First-principles data

| Crystal | Space group | System | Theory | Remark | Specific surface energy [J/m²] |
|---|---|---|---|---|---|
| (110) tetragonal Hf$_{3}$Sb surface | I-4 | 15.7 Å film | TM | doubtful: it includes the strain energy of another functional's geometry | 1.8 |
| Fe2P | Pnma | (001) surface, 12.9 Å film | DFT (PBEsol) | - | 2.4 |
| (10-10) trigonal Ta$_{4}$Nb$_{5}$ surface | P-3m1 | 8.0 Å film | DFT (PBEsol) | - | 2.7 |
| ScZrSi | P4/nmm | (100) surface, 4.0 Å film | r2SCAN meta-GGA | - | 1.5 |
| (11-20) hexagonal Ca$_{5}$Mg surface | P-6m2 | 5.7 Å film | HSE06 hybrid DFT | doubtful: it includes the strain energy of another functional's geometry | 0.5 |
| (010) orthorhombic NbSn surface | Cmcm | 10.2 Å film | PET-OMat-S (machine-learned potential) | - | 0.9 |
| (311) fluorite-type radium fluoride surface | - | 9.5 Å film | mBEEF | doubtful: it includes the strain energy of another functional's geometry | 0.7 |
| (110) orthorhombic Pt$_{3}$Au surface | Pmmm | 4.6 Å film | r2SCAN meta-GGA | - | 1.5 |
| Cd2ZnS2Te | Imm2 | (010) surface, 4.2 Å film | r2SCAN+D4+SOC | doubtful: it includes the strain energy of another functional's geometry | 0.4 |
| (100) orthorhombic V$_{4}$Pd surface | Fmmm | 7.7 Å film | HSEsol | doubtful: it includes the strain energy of another functional's geometry | 2.7 |
| (010) monoclinic SrCuMnSe$_{3}$ surface | P2$_{1}$/m | 5.9 Å film | r2SCAN meta-GGA | - | 0.5 |
| BaPdCl4 | Pbcn | (010) surface, 6.2 Å film | DFT (PBEsol) | - | 0.2 |
| Y2PbTe4 | C2/m | (001) surface, 6.8 Å film | DFT (PBEsol) | - | 0.6 |
| (110) tetragonal MgZrN$_{2}$ surface | I4$_{1}$/amd | 11.0 Å film | HISS | doubtful: it includes the strain energy of another functional's geometry | 3.0 |
| (110) tetragonal Ir$_{4}$Co surface | I4/m | 4.2 Å film | DFT (PBEsol) | - | 3.6 |
| GeSb2Te4 | R-3m | (10-11) surface, 7.3 Å film | r2SCAN meta-GGA | doubtful: it includes the strain energy of another functional's geometry | 0.2 |
| Zr5MnSb2 | I4/mcm | (101) surface, 12.2 Å film | DFT (PBEsol) | - | 1.7 |
| orthorhombic dicalcium plumbide (Ca$_{2}$Pb) | Pnma | (100) surface, 14.7 Å film | HSEsol | doubtful: it includes the strain energy of another functional's geometry | 0.7 |
| (11-20)-oriented trigonal PbCoO₆At surface | No. 149 | 5.2 Å thick | DFT (PBEsol) | - | 0.5 |
| Ti2Pt3Zn | C2/m | (100) surface, 4.1 Å film | MACE-MPA-0 (machine-learned potential) | - | 1.6 |
| (110) half-Heusler ZrPdGe surface | - | 10.8 Å film | r2SCAN meta-GGA | doubtful | 2.0 |
| (010) orthorhombic In$_{2}$AlP$_{3}$ surface | Cmc2$_{1}$ | 10.5 Å film | r2SCAN meta-GGA | - | 0.7 |
| Co3Pt3Ni2 | Immm | (100) surface, 3.6 Å film | r2SCAN meta-GGA | - | 2.2 |
| (110) tetragonal SnMoO$_{4}$ surface | I4$_{1}$md | 4.7 Å film | DFT (PBEsol) | not the ground state | 0.2 |